Simulation summary

Compound	Symmetry	Theory	E_hull [meV atom⁻¹]	Crystal binding energy relative to isolated atoms [eV atom⁻¹]	Density [g/cm3]
C8H16N2O4	P21/c	r2SCAN+rVV10	281	4.27	1.44